First-principles data

ζ-Nb2O5, Ba incorporated on the Nb sublattice (Ba_Nb)
functional: r2SCAN
QTAIM charge of the Ba atom with the defect in the +3 charge state: 1.65 e
QTAIM charge of the Ba atom with the defect in the +1 charge state: 1.63 e
QTAIM charge of the Ba atom with the defect in the 0 charge state: 1.63 e
QTAIM charge of the Ba atom with the defect in the -1 charge state: 1.62 e
QTAIM charge of the Ba atom with the defect in the -3 charge state: 1.61 e